DFT results

Calculations on gaseous Co(HCOO)(CO)2 with ωB97M-V//ωB97X-D3(BJ) yield a ground-state spin multiplicity of 3.

Calculations on gaseous FeS (name: iron monosulfide) with ωB97M-V//ωB97X-D3(BJ) yield a ground-state spin multiplicity of 5.

With ωB97M-V//PBE0-D3(BJ), we obtain for gaseous LaCl (remark: spin-contaminated; a ground state's spin is unsure) a ground-state spin multiplicity of 1.

With ωB97M-V//ωB97X-D3(BJ), we obtain for gaseous Cu(CH3CH(CH3)NC(CH3)NC(CH3)CH3) a ground-state spin multiplicity of 2.